Simulation summary

[vdW-DF2] tetragonal ordered MgSn0.5Si0.5N2 [I-42m, tetragonal], +0.5% uniaxial strain parallel to [001]: median energy of the optical transitions = 7.173 eV